According to r²SCAN+U, BaHo₂NiO₅ (space group #71) (remark: 4f moments left out) has a maximum magnetic moment on an individual atom of 1.60 Bohr magnetons, a magnetization of 0.00 T and a min(E_non-FM) − EFM of -59 meV per magnetic atom.
According to hybrid DFT (HSE06), Ag2MgGeO4 (space group I-4) has a computed energy band gap of 1.97 eV.
According to DFT (r2SCAN), Mg₂InPN₄ (space group #31) has a r2SCAN Boltzmann-transport lattice thermal conductivity κl along the best-conducting direction at room temperature of 33.71 W/m-K.
According to r²SCANh, Cs₃IO₅ (space group #63) has an ε_inf of 2.82, a lowest zone-centre optical mode frequency of 44 cm^-1 and a highest Γ-point phonon frequency including LO–TO splitting of 785 cm^-1.
At the DFT (r2SCAN) level, Ag₈Cd (space group #139) shows a ρ(300 K) for 8 nm × 8 nm wire (r2SCAN, SOC-corrected where applicable) of 11.8 uOhm cm, a r2SCAN Drude scattering time τ of electrons at room temperature, including any SOC correction of 24.8 fs, a phonon-limited electrical resistivity at 77 K from the Ziman formula of 0.52 uOhm cm, a ħω_p (r2SCAN, incl. any SOC correction) of 8.70 eV, a temperature coefficient of the phonon-limited resistivity at room temperature (r2SCAN, with any spin-orbit correction) of 0.346 % per K and a resistivity along the most resistive direction divided by that along the least resistive (r²SCAN, any spin-orbit correction included) of 1.04.
According to DFT (r2SCAN), ordered GeTe₀.₅Se₀.₅(213̄4) surface (space group #166) has a specific surface energy of 0.21 J/m².
At the DFT (r2SCAN) level, Mn₅Co₂ (space group #166) shows an atomic volume of 12.7 Å^3/atom.
According to DFT (r2SCAN), Zr4InGe7 (space group I-4m2) has a ρ_calc of 7.32 g/cc, an energy relative to competing phases of 21 meV atom⁻¹, a cohesive energy (E_coh) of 4.95 eV atom⁻¹ and a total density of states (TDOS) at EF of 0.23 per eV per atom.
According to DFT (r2SCAN), Nb₈TlC₄ (space group #12) has a K0 of 206 GPa.
According to DFT (r2SCAN), ordered GaSb₀.₁₂₅As₀.₈₇₅ (space group #216) has an atomic volume of 23.5 Å^3/atom.
At the DFT (r2SCAN) level, DyAgTe₂ (space group #113) (remark: 4f moments left out) shows a net magnetic moment μ of 0.00 μB per atom.
At the r²SCAN+rVV10 level, BeZnSi₂P₄ (space group #82) shows a K0 of 99 GPa.
According to DFT (r2SCAN), In₃S₄ (space group #12) has a resistivity ρ at 300 K of 78.6 uOhm cm.
According to r²SCAN, of the electrons alone, at long wavelengths, SrZn2O3 (space group Pmn21) has a birefringence of 0.056 and a refr. index of 1.989.
At the phonons at Γ and the response to a field (r²SCAN+rVV10) level, MgBe₂Te₃ (space group #36) (temperature: 900, bands: hse06, carriers: electrons, doping: 19) shows a static dielectric constant used in AMSET of 8.2 and an effective polar optical phonon energy of 44 meV.
According to DFT (r2SCAN), La₂GdO₃(101̄3) surface (space group #164) has a WF of 2.77 eV.
According to DFT (r2SCAN), Os₃Sn₇(110) surface (space group #229) has a WF of 4.37 eV.
At the r²SCAN+DMFT at 600 K with J = 0.3 eV and a fixed double counting level, Mn₄Fe₂Ga₃ (space group #164) (j: 0.3, double counting: fixed, bands: r2scan, kelvin: 600, wavelength: 5000) shows a PM-phase bandgap Eg in the DMFT calculation of optical spectra of 0.0 eV, a reflectivity at 5000 nm (DMFT) of 86 %, a DMFT absorption coefficient at 5000 nm of 30.9 per μm, a DMFT optical conductivity integrated up to 0.5 eV, normalized to the band-structure value of 92 %, a DMFT-calculated solar-weighted absorptance of the optically smooth metal of 41.2 % and a DMFT-calculated visible light transmission (VLT) through a 10 nm metal layer of 25 %.
According to Boltzmann equation in the hybrid HSE06, FeIrO₄ (space group #65) (temperature: 300) (remark: without scattering by spins) has an average lattice thermal conductivity at room temperature (HSE06) of 28.39 W/m-K, a smallest eigenvalue of κ_lat (HSE06, phonon BTE, T = 300 K) of 15.37 W/m-K and a κL,max/κL,min at room temperature (HSE06, BTE) of 3.05.
According to linear response in PBEsol, NiPdSi2 (space group P21/m) has an electron-phonon coupling constant λ of 0.29.
According to phonons at Γ and the response to a field (r²SCAN+rVV10), NaZn₂InTe₄ (space group #121) has a static dielectric constant used in AMSET of 9.9 and an effective polar optical phonon energy of 21 meV.
In experiments on MgF2 (P42/mnm), the formation enthalpy is -1123.4 kJ/mol, or -3.8811 eV/atom (298 K). According to DFT (r2SCAN), PdF2-type magnesium fluoride has an enthalpy of formation of -3.78 eV atom⁻¹.
According to Meep, on r²SCAN+D4, diniobium carbide (Nb₂C) (space group #164) has a wire grid polarizer contrast ratio at 193 nm of 20.5 dB and a WGP transmission T (λ = 193 nm) of 32 %.
Experiment gives Na2Ti6O13 (C2/m) a band gap of 3.5 eV (powder). According to DD-r²SCANH, Na2Ti6O13 (space group C2/m) has a computed energy band gap of 5.33 eV.
At the PBEsol, with the gap widened to HSE06's level, Mg₂ZnO₃ (space group #71) (carriers: electrons) shows a high-frequency dielectric constant with the band gap corrected to the HSE06 value of 3.4 and a static dielectric constant with the band gap corrected to the HSE06 value of 13.8.
At the DFT (r2SCAN) level, Ca₃PbSe₄ (space group #47) shows a r2SCAN Boltzmann-transport lattice thermal conductivity κl along the best-conducting direction at room temperature of 4.74 W/m-K.
At the DFT (r2SCAN) level, WSi(110) surface (space group #129) shows a specific surface energy of 2.47 J/m².
Experiment gives Cu3V2O8 (P-1) a density of 4.5 g/cm³ (mcbirneyite, calculated from X-ray cell). According to r²SCANh, alpha-Cu3V2O8 (space group P-1) has a computed smallest direct band-gap energy Eg,dir of 2.61 eV, a ρ_calc of 4.52 g/cc and an energy relative to competing phases of 2 meV atom⁻¹.
At the r²SCAN+rVV10 level, MgMo₃S₄ (space group #2) shows an elastic shear modulus of 52 GPa and a tensile modulus of 133 GPa.
According to DFT (r2SCAN), NaMg4Ag5 (space group P4/mmm) has an atomic volume of 18.8 Å^3/atom.
At the DFT (r2SCAN) level, ruthenium monophosphide (RuP) (space group #14) shows a total density of states (TDOS) at EF of 0.28 per eV per atom.
At the DFT (r2SCAN) level, HgCd2S3 (space group Cc) shows a BTE-calculated LTC along the a axis at room temperature using r2SCAN of 1.24 W/m-K, a κ_lat,b (300 K, BTE, r2SCAN) of 1.05 W/m-K, a r2SCAN BTE lattice thermal conductivity along c at room temperature of 1.31 W/m-K, a thermal-conductivity-weighted median phonon mean free path at room temperature from r2SCAN BTE calculations of 12.2 nm, an isotopically pure average lattice thermal conductivity at room temperature (r2SCAN, BTE) of 1.21 W/m-K and a relative weight of four-phonon processes in the scattering of heat-conducting phonons at room temperature (r2SCAN Boltzmann transport) of 31.9 %.